Simulation summary

Formula, Case, Method, Result
first intermediate in the aqueous cleavage of the Si-Si bond of Si(SiH3)F2-SiH3 (a cluster model of silicon) by water, "3 further explicit waters, in pure water, associative path; at this point: adduct", B3LYP-D4/C-PCM, interatomic distance r(Si-Si) for the bond to the departing group 2.355 Å; new Si–O bond length 1.718 Å; angle between the newly bound group and the leaving group at the reaction center 119 deg
second intermediate in the aqueous cleavage of the Si-Si bond of Si(OH)2F-SiH3 (a cluster model of silicon) by HF2⁻, "3 further explicit waters, etchant at 1 mol/L, associative path; at this point: with the bond broken and a new group on the center", B3LYP-D4/C-PCM, interatomic distance r(Si-Si) for the bond to the departing group 4.107 Å
intermediate in the aqueous oxidation of the Si-Si bond of Si(SiH3)2(OH)-SiH3 (a cluster model of silicon) by H2SO5, "3 further explicit waters, etchant at 1 mol/L, its parts already together, multistep oxidation; at this point: adduct", B3LYP-D4/C-PCM, interatomic distance r(Si-Si) for the bond to the departing group 2.366 Å
the reactant complex of the gas-phase oxidative addition Rh(CH2CHCH2)(CO) + Si2H6 → Rh(CH2CHCH2)(SiH3)2(CO), singlet, ωB97X-D3(BJ), "interatomic distance for the Si–Si bond that undergoes cleavage 2.33 Å; breaking Si–Si bond order from Mayer analysis 0.93; Rh–Si distance for the shorter bond formed in the reaction 2.34 Å; MBO of the shorter Rh–Si bond formed by the reaction 0.69; Rh–Si distance for the longer bond formed in the reaction 3.35 Å; Rh-Si Mayer index, longer of the reaction's new bonds 0.06"
first transition state in the aqueous oxidation of the Si-Si bond of SiH2(OH)-SiH2CH3 (a cluster model of carbon-doped silicon) by peracetic acid, "3 further explicit waters, etchant at 1 mol/L, multistep oxidation; at this point: Si-O forms and 2 H transfers", B3LYP-D4/C-PCM, "interatomic distance r(Si-Si) for the bond to the departing group 2.351 Å; magnitude of the imaginary wavenumber 526 cm^-1; interatomic distance r(Si-O) for the developing bond 2.003 Å; ∠(forming bond, bond to LG) 94 deg"
third transition state in the aqueous oxidation of the Si-Si bond of SiH(SiH3)F-SiH3 (a cluster model of silicon) by HO2⁻, "3 further explicit waters, etchant at 1 mol/L, multistep oxidation; at this point: Si-O forms and Si-O breaks", B3LYP-D4/C-PCM, "interatomic distance r(Si-Si) for the bond to the departing group 2.337 Å; magnitude of the imaginary wavenumber 32 cm^-1; interatomic distance r(Si-O) for the developing bond 2.872 Å; ∠(forming bond, bond to LG) 45 deg"
third transition state in the aqueous cleavage of the Si-Si bond of SiH2(OH)-SiH2OH (a cluster model of silicon) by F⁻, "3 further explicit waters, etchant at 1 mol/L, associative path; at this point: H transfer", B3LYP-D4/C-PCM, interatomic distance r(Si-Si) for the bond to the departing group 4.107 Å; magnitude of the imaginary wavenumber 679 cm^-1
the second transition state in the aqueous cleavage of the Si-Si bond of Si(OH)3-SiH3 (a cluster model of silicon) by HF2⁻, "6 further explicit waters, etchant at 1 mol/L, associative path; at this point: Si-Si breaks and 2 H transfers", B3LYP-D4/C-PCM, interatomic distance r(Si-Si) for the bond to the departing group 3.216 Å; magnitude of the imaginary wavenumber 143 cm^-1